First-principles data

Calculations on Co1 Cs2 H6 Li1 (space group P3̄m1, #164) with the Bethe-Salpeter equation (on r2SCAN's bands) yield a binding energy of the lowest singlet exciton by the Bethe-Salpeter equation of 2.130 eV, a height of the first bright exciton above the lowest singlet of 1620 meV, a separation of the lowest singlet from the first that isn't dark of 1620 meV, a total oscillator strength of the first bright exciton of 0.14 per nm³, a best-polarised oscillator strength of the first bright exciton of 0.4 per nm³ and a height of the lowest singlet exciton above the lowest triplet of 471.7 meV.